{"compound": "hydroxylated α-cristobalite SiO2(101) (single silanols, 4.9 OH/nm²)", "system": "surface O atom (bonded to Si, and to Hf of the adsorbate; 0.3 Å below the adsorbate-free surface's top heavy atom) beside the adsorbed product of the step O-Hf(OMe)3* + H2O → O-Hf(OH)(OMe)2* + MeOH (earlier: Hf(OMe)4 monomer binds at O-H and loses OMe as MeOH), at a coverage of 0.61/nm²", "method": "r2SCAN ΔSCF on r2SCAN+rVV10 geometries", "remark": "its lab check passed, but had no case like this; the product may have lower forms", "O 1s BE (vs. E_vac of the adsorbate-free surface, one-point calibration to experiment) [eV]": 537.00, "O 1s CLS relative to the substrate component [eV]": -0.97, "initial-state contribution to the substrate-referenced oxygen 1s binding-energy shift [eV]": -0.44, "final-state component of the O 1s CLS (referenced to the substrate line) [eV]": -0.53}
{"compound": "SnCl4 + SiHCl3 → Sn(SiCl3)Cl3 + HCl (silylation, gas phase)", "method": "r2SCAN-D4//ωB97X-D3(BJ)", "remark": "not checked against measurements", "enthalpy of activation at 298 K (singlet pathway, from separated reactants) [kJ/mol]": 191.7}
{"compound": "gaseous TeMe2", "system": "name: dimethyltellurium", "method": "B2GP-PLYP-D3(BJ)//ωB97X-D3(BJ)", "remark": "not checked against measurements; the ion is at best metastable", "adiabatic electron affinity EA_ad [eV]": -0.49, "VDE (anion) [eV]": 0.30}
{"compound": "aqueous-phase reaction SiH2(OH)-Si(GeH3)3 + H2O (Si–Si cleavage, SiGe cluster model)", "system": "extra explicit H2O: 3, medium: pure water, mechanism: direct with no adduct", "method": "ωB97M-V/SMD//B3LYP-D4", "remark": "this method missed its lab check; in ωB97M-V/SMD it lies below a neighboring minimum, so is no barrier from that side", "free energy of the hydrogen-transfer transition state TS2 with respect to the isolated reactants at 25 °C [kJ/mol]": 58.0}
{"compound": "amorphous Ga-Zn oxide (Ga:Zn = 2:1)", "system": "O atom (bonded to 2 Ga and 2 Zn at 1.90 to 2.19 Å), defect-free, quenched sample 1", "method": "LAK on r2SCAN geometries", "remark": "such values missed their lab check; a learned potential made the glass", "¹⁷O quadrupole coupling constant (C_Q) [MHz]": -3.53}
{"compound": "(100) surface of copper carrying 8.9 F per nm² on the terrace", "system": "etch step *CuF + *F → CuF2(g) (the Cu is an adatom, and takes F from the terrace), periodic surface cell, 1.01 nm² in area", "method": "RPBE//r2SCAN+rVV10", "remark": "not checked against measurements", "reaction energy with the products still adsorbed [eV]": -0.80}
{"compound": "corundum-type gallium sesquioxide", "system": "Ag atom occupying a Ga lattice site", "method": "DFT (r2SCAN)", "remark": "the spin is unsure", "m_loc(Ag), q = 0, PAW-sphere projection [Bohr magnetons]": 0.76, "m_loc(Ag), q = -1, PAW-sphere projection [Bohr magnetons]": 0.47}
{"compound": "P21/c monoclinic phase of Hf0.5Zr0.5O2 with Sc dopants at 6.25% of cation sites and charge-neutralizing O vacancies at 1.56% of sites", "system": "epitaxially strained to the (001) plane of the polar phase at -2% biaxial strain, in its own lowest-energy orientation, single Hf15Zr15Sc2O63 SQS", "method": "DFT (PBEsol)", "remark": "not checked against measurements", "pseudocubic lattice parameter, shortest axis [Å]": 4.933, "length of the middle pseudocubic axis [Å]": 5.128, "largest of the three pseudocubic cell lengths [Å]": 5.364}
{"compound": "Si0.5Ge0.5(100), with OH on each dimer's Si and H on its Ge, on alternate sides of the row", "system": "recoil ejection of OH from the surface, 5.792 eV center-of-mass recoil of OH along the outward normal, with its O atom 0.57 Å below the highest atom and 1 O-Si bond to the substrate, cell area 1.22 nm², T = 0 K, one trajectory", "method": "r2SCAN molecular dynamics", "restoring force on the OH group at t = 6.97 fs [eV/Å]": 3.85, "restoring force on the OH group at t = 15.38 fs [eV/Å]": 2.87, "restoring force on the OH group at t = 25.88 fs [eV/Å]": 1.60, "restoring force on the OH group at t = 40.88 fs [eV/Å]": 0.83, "restoring force on the OH group at t = 58.88 fs [eV/Å]": 0.40}
{"compound": "free pair of neutral phosphorus and xenon atoms", "system": "lowest electronic state found, classical scattering, repulsive part of the potential, Xe projectile on a stationary P target, lab-frame energy", "method": "scalar-relativistic r2SCAN", "remark": "not checked against measurements", "cross-section for nuclear stopping at an energy of 524 eV [eV Å²]": 764, "cross-section for nuclear stopping at an energy of 1572 eV [eV Å²]": 1310, "cross-section for nuclear stopping at an energy of 5239 eV [eV Å²]": 2160, "cross-section for nuclear stopping at an energy of 15717 eV [eV Å²]": 3070}
{"compound": "β-Si3N4(0001) with surface group densities of 6.0 nm⁻² for OH and 6.0 nm⁻² for NH", "system": "etch step (*N)SiF3 + HF(g) + H2O(g) → *NH + H2O(g) + SiF4(g) (HF breaking the last Si-N back bond, with H2O as the proton's relay; once the site has reacted with 2 HF), simulation box with 1.50 nm² in-plane area", "method": "transition-state theory on HSE06-D3(BJ)//r2SCAN+rVV10 with a ωB97M-V cluster correction", "remark": "r2SCAN+rVV10 missed its lab check on barriers; the surface is metastable, as it has a lower form", "log10 of the rate constant in s⁻¹ for reaction from the adsorbed state at 25 °C": -11.1, "log10 of the rate constant in s⁻¹ for reaction from the adsorbed state at 250 °C": -1.4, "log10 of the rate constant in s⁻¹ for reaction from the adsorbed state at 600 °C": 3.7}
{"compound": "dissociation of adsorbed CH2C into CHC* and H* on Al-terminated Al3Ta(110)", "method": "harmonic transition-state theory on RPBE//rev-vdW-DF2", "log₁₀ of the forward rate constant kf (s⁻¹) at 200 °C": 0.7, "log₁₀ of the forward rate constant kf (s⁻¹) at 300 °C": 2.9, "log₁₀ of the forward rate constant kf (s⁻¹) at 400 °C": 4.5, "log10(k_rev/s⁻¹) at 300 °C, per site at unit coverages": 8.3}